Calculations on an O atom (neighbours Ga at 1.80 Å (which has 4 O), Ga at 1.89 Å (5 O), Ga at 1.94 Å (3 O); 3.1 Å from the defect) at an O vacancy holding one H (charge -1; as H on metal; the missing O was bonded to 2 Ga and 2 Zn; nearest metals Ga at 1.5 Å, Ga at 1.6 Å, Zn at 1.9 Å, Zn at 2.4 Å and Zn at 2.9 Å) in a-Ga-Zn-O (cation ratio Ga:Zn = 1:1) with HSE06 ΔSCF on r2SCAN geometries (remark: not checked against measurements; a learned potential made the glass; metals trap two of the electrons, and in HSE06 such forms are almost never as stable as charge +1; without the cell's charged background, about 0.2 eV higher per unit of positive charge) yield a core-level O 1s binding-energy shift (relative to its element's mean in the defect-free film) of -0.70 eV.
Calculations on F on O's site next to interstitial H in HfZrO4 [Pc] (polar orthorhombic phase, Hf and Zr in alternate (001) planes, charge +1, spin 1/2, on the O site with 1 Hf and 2 Zr at a mean 2.11 Å, about C1 symmetry, nucleus: Zr with 6 O at 2.10 to 2.40 Å and 1 F at 2.20 Å, with the most spin) with r2SCAN on HSE06 geometries (remark: this charge is never the stable one) yield a net spin on the atom (in its Voronoi cell) of 0.413 electrons.
Calculations on the gas-phase reaction GaMe2(iPr-amd) → GaMe2 + iPr-amd (iPr-amd: N,N'-diisopropylacetamidinato) with a collision-limit estimate on ωB97M(2)//PBE0-D3(BJ) (remark: not checked against measurements) yield a log10 of an upper bound on the high-pressure rate constant in s⁻¹ (200 °C) of -26.7, a log10 of an upper bound on the high-pressure rate constant in s⁻¹ (300 °C) of -18.5 and a log10 of an upper bound on the high-pressure rate constant in s⁻¹ (400 °C) of -12.7.
Calculations on the Al-F pair (Al on Mo's site and F off-centre on a vacant Mo site) in Mo [Im-3m] (108-site supercell, 3.33 Å apart, on lattice sites 2.73 Å apart, sharing 1 host neighbour, F beside 5 Mo) with r2SCAN (remark: this method missed its lab check on indium's pairs in Cu and Ag; may include binding to the vacancy beside F; may not be converged with the k-mesh) yield a binding energy (positive if they attract) of 0.048 eV.
Calculations on gaseous WO(CH3O)(OH)Cl2 with ωB97X-D3(BJ) yield a dipole moment of 3.28 D.
Calculations on the band of the scissor of NH2 bonded to Al and Hf (one mode per cell) at the reacting site after the step N-H* + Hf(NMe2)4 → N-Hf(NMe2)3* + HNMe2 on AlN(10-10), with one NH2 on each top Al and one H on each top N (0.9 nm² cell) with PBEsol (remark: not checked against measurements; the product may have lower forms; rough, from few k-points) yield an infrared intensity (per cell, summed over both in-plane directions) of 32 km/mol.
With r2SCAN, we obtain for an In atom (bonded to 6 O; 3.64 Å from the defect) at an O vacancy (charge 0; the missing O was bonded to 3 In and 1 Ga; nearest metals In at 2.0 Å, Ga at 2.0 Å, In at 2.2 Å, In at 2.5 Å and Zn at 3.5 Å) in low-density amorphous structure of InGaZnO₄ at 4.75 grams per cubic centimetre (remark: not checked against measurements; a learned potential made the glass; with the core hole its sign may differ) an initial-state In 1s binding-energy shift (relative to its element's mean in the defect-free film) of 0.23 eV and an initial-state In 1s binding-energy shift (relative to the same atom without the defect) of -0.15 eV.
Calculations on a Ga atom (bonded to 5 O at 1.85 to 2.13 Å) in amorphous Ga-Zn oxide (Ga:Zn = 5:1) (defect-free, quenched sample 1) with r2SCAN (remark: such values missed their lab check; a learned potential made the glass) yield a quadrupole coupling C_Q of ⁷¹Ga of 12.8 MHz and a field-gradient asymmetry η of 0.66.
With PBEsol on r2SCAN+rVV10 geometries, we obtain for an unsupported 6-cation-layer ZrO₂ (001) slab cleaved from the tetragonal P42/nmc phase (Miller indices referred to a 3.6 × 3.6 × 5.2 Å cell, 2 H₂O adsorbed per 26 Å² surface cell on each side) (remark: not checked against measurements; the film left that phase as it relaxed, and what it became depends on the search; sensitive to the arrangement of H) a magnitude of the difference between its faces' vacuum levels of 0.00 eV.
Calculations on the gas-phase abstraction Ru(dmbd)(CO)3 + CH3 → Ru(CH3C(CH2)C(CH2)CH2)(CO)3 + CH4 (dmbd: 2,3-dimethylbutadiene) with transition-state theory with Eckart tunneling on r2SCAN-D4//ωB97X-D3(BJ) (remark: not checked against measurements) yield a log10 of the rate constant in cm³ molecule⁻¹ s⁻¹ (100 °C, high-pressure limit) of -16.6, a log10 of the rate constant in cm³ molecule⁻¹ s⁻¹ (200 °C, high-pressure limit) of -16.0, a log10 of the rate constant in cm³ molecule⁻¹ s⁻¹ (300 °C, high-pressure limit) of -15.6 and a log10 of the rate constant in cm³ molecule⁻¹ s⁻¹ (400 °C, high-pressure limit) of -15.2.
With DD-PBE0 on HSE06 geometries, we obtain for the (Va_Si + F_O) complex in sinoite (Si₂N₂O) (charge -1, spin 1, about C1 symmetry, nucleus: Si with 1 O at 1.62 Å and 3 N at 1.69 to 1.74 Å, 3.41 Å from the atom with the most spin) (remark: the isotropic part lacks core polarization) an isotropic ²⁹Si hyperfine coupling a of 18.0 MHz and an axial ²⁹Si hyperfine coupling b (A∥ = a + 2b) of -0.96 MHz.
Calculations on AuMe3(PMe3) adsorbed on bare Cu(111) (molecular adsorption, coverage 0.67 nm⁻²) with rev-vdW-DF2 (remark: the same calculation in r2SCAN+rVV10 missed its lab check) yield an adsorption energy (negative if bound) of -0.94 eV.
Calculations on interstitial Fe in 4H-SiC [P63mc] (net spin 0 μB at charge +2 and 1 μB at charge +1, in a metastable form at charge +1) with DD-r2SCAN + one-dimensional multiphonon theory with HSE06 coupling (remark: a lower electronic state was found; such values missed their lab check badly, and real capture can be far faster) yield a direct multiphonon capture cross-section at 300 K (hole capture at charge +1) of 1.9e-21 cm².
Calculations on the gas-phase reaction Ba(OiPr)2 → Ba(OH)(OiPr) + propene with ωB97M(2)//PBE0-D3(BJ) (remark: not checked against measurements) yield an activation enthalpy at 298 K (one step) of 254.9 kJ/mol.
With r2SCAN on r2SCAN+rVV10 geometries, we obtain for a surface O atom (bonded to Si, and to Hf of the adsorbate; 0.3 Å below the adsorbate-free surface's top heavy atom) beside reacted Hf(OEt)4 (turned into C8H21HfO4 (with H from the slab, on O)) on SiO₂(101) (α-cristobalite, single SiOH: 4.9 nm⁻²) (adsorbate coverage of 0.61 per nm²) (remark: other products may be lower) a Bader charge of O (ground state) of -1.51 e and a Bader charge of O (with the core hole, counting its charge) of -0.85 e.
Calculations on the dissociation of adsorbed CH₄ into adsorbed CH₃ and H on CH-precovered Ru(0001) (13.8 CH per nm²) (simulation cell of 1.02 nm² in the surface plane) with harmonic transition-state theory on RPBE//rev-vdW-DF2 yield a log10 of the forward rate constant in s⁻¹ (200 °C) of -15.1, a log10 of the forward rate constant in s⁻¹ (300 °C) of -10.8, a log10 of the forward rate constant in s⁻¹ (400 °C) of -7.7, a log10 of the backward rate constant in s⁻¹ (300 °C, per site at unit coverages) of 12.4 and a log10 of the reaction probability per collision from the gas (300 °C, if the layer doesn't block it) of -24.6.
Calculations on the gas-phase reaction Co(dmae)2 → Co(dmae) + dmae (dmae: 2-dimethylaminoethoxo) with r2SCAN-D4//PBE0-D3(BJ) (remark: not checked against measurements) yield a bond dissociation enthalpy at 298 K of 463.2 kJ/mol.
Calculations on nitrogen substituting for oxygen in amorphous gallium zinc oxide with Ga:Zn = 1:2 (on O site, pre-defect bond distances 1.87 Å to Ga and 1.99/2.20/2.21 Å to Zn, EC − EF = 0, w.r.t. ½N₂ and ½O₂) with DD-PBE0 (remark: a learned potential made the glass; not checked against measurements, and a related check on crystals missed; a single hole may be bound too weakly; one site in one model) yield a formation energy (charge 0) of 4.24 eV.
With r2SCAN+rVV10, we obtain for monoclinic (P21/c) ZrO2 with Gd on 12.5% of the cation sites, Ti on 6.25% of the cation sites and compensating vacancies on 3.12% of the O sites (stress-free, one quasi-random Zr26Gd4Ti2O62 cell) an effective coordination number of O of 3.3 and a mean bond length of O of 2.133 Å.
Calculations on gaseous [GaF3]2 (name: gallium trifluoride dimer) with binary-encounter-Bethe (BEB) theory on Hartree-Fock orbitals with an ωB97M-V threshold (remark: its ionization threshold is unsure) yield a peak total electron-impact ionization cross section of 10.0 Å².
With r2SCAN+rVV10 + harmonic transition-state theory on rescaled rev-vdW-DF2 geometries and vibrations, we obtain for H penetration into NiSi(111) (Ni/Si termination) (axes b < a < c, 1.3 H atoms/nm², from its most stable site on the surface to that up to 2.15 Å deep, no tunneling) (remark: not checked against measurements; a lower route may have been missed) a log10 of the rate constant in s⁻¹ (200 °C) of -2.2, a log10 of the rate constant in s⁻¹ (300 °C) of 0.5 and a log10 of the rate constant in s⁻¹ (400 °C) of 2.4.
Calculations on gaseous BMe2(OCH2CF3) (name: dimethyl(2,2,2-trifluoroethoxy)borane) with ωB97X-D3(BJ) yield a shortest B-C distance (center to ligand) of 1.572 Å, a longest B-C distance (center to ligand) of 1.582 Å, a B-O distance of 1.377 Å, a C-B-C angle of 122 degrees, a smallest C-B-O angle of 116 degrees and a largest C-B-O angle of 122 degrees.
With RPBE-D3//r2SCAN+rVV10, we obtain for NMe3 adsorbed on fluorinated monoclinic HfO2(-111), with 18.3 F per nm² (molecular adsorption, coverage 0.76 nm⁻²) (remark: not checked against measurements; the surface is metastable, as it has a lower form; a bond of the surface opens) an adsorption energy (negative if bound) of -0.63 eV.
With transition-state theory with Eckart tunneling on r2SCAN-D4//ωB97X-D3(BJ), we obtain for the gas-phase reaction Mo(cyclo[CH2CHCHCHCHCHCH])(CO)2 + SiH3OH → MoH(cyclo[CH2CHCHCHCHCHCH])(OSiH3)(CO)2 (second reactant: a molecular model of a lone silanol, in its smallest model; surface modeled: silica) (remark: not checked against measurements) a log10 of the rate constant in cm³ molecule⁻¹ s⁻¹ (100 °C, high-pressure limit) of -13.0, a log10 of the rate constant in cm³ molecule⁻¹ s⁻¹ (200 °C, high-pressure limit) of -13.5, a log10 of the rate constant in cm³ molecule⁻¹ s⁻¹ (300 °C, high-pressure limit) of -13.7 and a log10 of the rate constant in cm³ molecule⁻¹ s⁻¹ (400 °C, high-pressure limit) of -13.9.
With scalar-relativistic r2SCAN, we obtain for the isolated neutral H–Rb diatomic system (screened-to-unscreened ratio of the internuclear potential, for the lowest state found) (remark: not checked against measurements) a screening function (0.05 Å apart) of 0.670, a screening function (0.07 Å apart) of 0.588, a screening function (0.1 Å apart) of 0.494, a screening function (0.125 Å apart) of 0.431, a screening function (0.15 Å apart) of 0.376 and a screening function (0.2 Å apart) of 0.289.
With ωB97X-D3(BJ), we obtain for the gas-phase reaction Hf(N(CH3)2)3Cp + Si(OH)(NH2)3 → Hf(OSi(NH2)3)(N(CH3)2)3 + CpH (second reactant: a molecular model of a silanol on nitride; surface modeled: silicon nitride) (remark: the new group bends back onto the metal, which a surface may not allow) a Hf-O distance (new bond in the first product) of 2.04 Å, a Hf-O Mayer bond order (new bond in the first product) of 0.84 and a Hirshfeld charge on the Hf in the first product of 0.72 e.
With PBE0-D3(BJ)//ωB97X-D3(BJ), we obtain for the gas-phase dissociative ionization e⁻ + Ni(CO)2(CNMe) → Ni(CO)(CNMe)⁺ + CO + 2 e⁻ (CNMe: methyl isocyanide) (remark: not checked against measurements; the double hybrid and the other functionals disagree) a thermochemical threshold energy at 0 K of 7.78 eV.
With ωB97M-V//ωB97X-D3(BJ), we obtain for the gas-phase dissociative electron attachment e⁻ + ReCl5 → ReCl4 + Cl⁻ (remark: not checked against measurements) a thermochemical threshold energy at 0 K of -1.04 eV.
With r2SCAN-D4//ωB97X-D3(BJ), we obtain for the gas-phase dissociative ionization e⁻ + tBuCHO → CH3C(CH2)(CH3)CHO⁺ (rearranged) + H + 2 e⁻ (parent molecule: 2,2-dimethylpropanal) a thermochemical threshold energy at 0 K of 10.73 eV.
With r2SCAN+rVV10, we obtain for the band of the antisymmetric N-C stretch of CH3 bonded to N (mixed with the skeletal bend at Si bonded to C and three N; 2 modes per cell) at the reacting site after the step N-H* + SiMe2(NMe2)2 → N-SiMe(NMe2)2* + CH4 on β-Si₃N₄(0001) with NH₂ and NH coverages of 6.0 and 6.0 nm⁻² (lateral cell size 1.5 nm²) (remark: the product may have lower forms) a mean length of the stretching bonds of 1.449 Å, a Cartesian force constant between the bond's two atoms (along the bond) of 20.9 eV/Å² and a share of the named motion in the band of 52 %.
Calculations on SiH3(NEt2) adsorbed on fluorinated α-Al2O3(0001), with 15.3 bridging F per nm² (coverage 0.73 per nm², intact) with rev-vdW-DF2//r2SCAN+rVV10 (remark: not checked against measurements) yield an adsorption energy (negative if bound) of -0.36 eV.
With transition-state theory on r2SCAN+rVV10, we obtain for the etch step (*Si)(*SiH)2SiH + H2(g) → (*SiH)2SiH2 + *SiH (H2 breaking the Si-Si back bond) on H-covered Si(110) with one adatom bound to each topmost Si (periodic slab with a lateral area of 1.25 nm²) (remark: this method missed its lab check on barriers) a log10 of the rate of crossing the barrier in s⁻¹ (from the gas at 1 Torr, per free site, 25 °C) of -41.8, a log10 of the rate of crossing the barrier in s⁻¹ (from the gas at 1 Torr, per free site, 250 °C) of -21.9 and a log10 of the rate of crossing the barrier in s⁻¹ (from the gas at 1 Torr, per free site, 600 °C) of -11.3.